Q: What does r2SCAN give for fluorite-type Al₂Cu?
A: The D_calc is 4.14 g/cm^3, the formation energy with respect to competing phases is -51 meV per atom, the cohesive energy (E_coh) is 3.90 eV/atom and the Fermi-level density of states is 0.27 per eV per atom.
In the lab, Al2Cu (I4/mcm) shows a density of 4.35 g/cm³.

Task: estimate the HSE06 result for LiScC₂N₄ (P2/m, monoclinic).
Answer: calculated energy gap 3.12 eV

Task: estimate the a learned potential, at 300 K with vibrations, on a structure that the potential relaxed and DFT didn't result for Pb₄In₃Ir₃ (Im-3m, cubic).
Answer: V(300 K) from an ML potential including phonons 22.04 Å³/atom

Q: What does r2SCAN give for Ta₃TeSe₅ (P3m1, trigonal)?
A: The mean atomic volume is 24.0 Å³/atom.

Task: estimate the r2SCAN result for Nb₂BS (P6₃/mmc, hexagonal).
Answer: line resistivity at 8 nm linewidth and 300 K (square cross-section, r2SCAN) 30.7 μΩ·cm

Q: What does r²SCAN+rVV10 give for TiNd₃As₅ (P6₃/mcm, hexagonal)?
A: The D_calc is 7.15 g/cm^3, the formation energy with respect to competing phases is 64 meV per atom and the Fermi-level density of states is 0.24 per eV per atom.

Q: What does r²SCAN+rVV10 give for ZnSrAsF (P4/nmm, tetragonal)?
A: The D_calc is 5.44 g/cm^3, the formation energy with respect to competing phases is -25 meV per atom and the cohesive energy (E_coh) is 4.03 eV/atom.

Task: estimate the PBEsol result for Cu₂Ca₃NaO₆ (Cm, monoclinic).
Answer: calculated energy gap 0.00 eV